Crystal & Space group & System & observed & Theory & Remark & Result \\
\hline
Nb2O5 & Pmm2 & - & Nb2O5 (U3O8 type): band gap = 3.3 eV & LDA & - & computed Eg 1.22 eV \\
Ga4SbAs2P & P-42m, No. 111 & - & - & PET-OMAD-S+D3(BJ) (machine-learned potential) & without LO-TO splitting & highest optical phonon frequency at Γ 337 cm-1 \\
MnVAsP & P3m1, No. 156 & at 4.5 GPa & - & CHGNet 0.3.0 (machine-learned potential) & - & V/N 13.2 Å3/atom \\
SnHgZnTe3 & Cm, No. 8 & - & - & PBEsol & - & mh* (harmonic average over directions) 0.467 m_e \\